DFT results

Crystal; Symmetry; Case; Theory; Remark; (+/0) donor level above the valence band [eV]; Pressure coefficient of the (+1/0) charge transition level with respect to the valence band edge [meV/GPa]; Pressure coefficient of EC − ε(+1/0) [meV/GPa]
ZrSiO4; I41/amd; Al on Si's site next to P on Si's site, in its lowest form at each charge; HSEsol; not checked against measurements; 0.34; -4; 29